DFT results

crystal & space group & functional & bulk modulus [GPa] \\
\hline
F6NiTi & R-3 & r2SCAN+U & 23 \\